First-principles data

We ran r²SCAN on a Zn atom (bonded to 4 O; to 3 O without the defect; 2.83 Å from the defect) at interstitial H (charge -1; as a hydroxyl; nearest metals Zn at 2.6 Å, Zn at 2.7 Å, Zn at 2.8 Å, In at 2.9 Å and In at 3.3 Å) in a-InGaZnO4 model prepared by cooling at 270 K/ps (remark: not checked against measurements; a learned potential made the glass; metals trap two of the electrons, and in HSE06 such forms are almost never as stable as charge +1; includes a lasting rearrangement of the glass; without the cell's charged background, about 0.2 eV higher per unit of positive charge; with the core hole its sign may differ) and found that its initial-state Zn 1s core-level binding energy shift relative to the Zn average in the defect-free film is 0.22 eV and its initial-state contribution to the Zn 1s binding energy shift, referenced to the same atom with no defect present is -0.48 eV. We ran rev-vdW-DF2 on COOH* → CO* + OH* on Mo(321) (remark: not checked against measurements) and found that its ΔrE for separately adsorbed species is -1.65 eV. We ran ωB97X-D3(BJ) on the reactant complex of the gas-phase oxidative addition Ru(dmbd)(CO)2 + CH3OH → RuH(CH3O)(dmbd)(CO)2 (singlet; dmbd: 2,3-dimethylbutadiene) and found that its distance between the O and H atoms whose bond is broken in the reaction is 0.96 Å, its Mayer bond order of the reaction's scissile O–H bond is 0.94, its r(Ru–O) for the bond made in the reaction is 2.28 Å, its MBO(Ru–O) for the bond formed during the reaction is 0.23, its r(Ru–H) for the bond made in the reaction is 2.65 Å and its MBO(Ru–H) for the bond formed during the reaction is 0.02. We ran r2SCAN-D4//ωB97X-D3(BJ) on the gas-phase dissociative electron attachment e⁻ + GeHEt3 → GeHEt2⁻ + C2H5 (remark: not checked against measurements) and found that its thermochemical threshold at 0 K is 1.66 eV. When the decomposition of chemisorbed or physisorbed CH3CNCH2 to surface-bound CH2CNCH2 and H on Ni/Si-terminated NiSi(111) is calculated with harmonic transition-state theory on rev-vdW-DF2 (remark: this method missed its lab check on barriers; the surface itself rearranges), the log₁₀(k_−1/s⁻¹), reverse step, per site with θ = 1 for each reacting adsorbate, T = 300 °C is 3.2. We ran rev-vdW-DF2 on Ni(100) (FM state) with B on one Ni site 3.4 Å deep and found that its signed vertical distance of B above the clean slab's top atoms is -3.54 Å, its shift of B from its lattice site is 0.43 Å, its d_min(B–Ni) is 2.12 Å, its atoms-in-molecules (AIM) charge of boron is -0.10 e, its change in the slab's magnetic moment is -2.2 μB and its maximum host-atom displacement is 0.12 Å. We ran ωB97X-D3(BJ) on gaseous SnMe3(Me-amd) (name: (N,N'-dimethylacetamidinato)trimethyltin) and found that its shortest Sn–C bond length (central atom to ligand) is 2.124 Å, its maximum centre-to-ligand Sn–C distance is 2.149 Å, its shortest Sn–N bond length (central atom to ligand) is 2.082 Å, its maximum centre-to-ligand Sn–N distance is 2.688 Å, its C-Sn-C bond angle (min.) is 108 ° and its largest carbon–tin–carbon bond angle is 117 °. When an O atom (bonded to 2 In, 1 Ga and 1 Zn; 3.60 Å from the defect) at an O vacancy (charge 0; the missing O was bonded to 3 In and 1 Zn; nearest metals In at 1.7 Å, In at 1.8 Å, In at 2.7 Å, Zn at 2.7 Å and In at 3.6 Å) in amorphous In-Ga-Zn oxide (In:Ga:Zn = 5:1:3) is calculated with r²SCAN (remark: such values missed their lab check; a learned potential made the glass), the ¹⁷O NMR quadrupolar coupling parameter C_Q is 1.72 MHz and the EFG asymmetry parameter η is 0.44.